Computed values

crystal  symmetry  system  theory  surface energy [J/m^2]
VMo  Pm-3m  (110) surface, 10.7 Å film  vdW-DF3-opt2  3.01